First-principles data

compound  symmetry  case  theory  density of electronic states g(E) within roughly 0.4 eV on either side of the Fermi level [states/eV per atom]
ordered Cs₂.₅K₀.₅Bi  P-6m2, No. 187  Ba substitutional on K (Ba(K)), substituted fraction x = 1/4  DFT-PBEsol  0.233
AlZn₇  Fm-3m, No. 225  Si substitutional on Al (Si(Al)), substituted fraction x = 1/4  EV93  0.306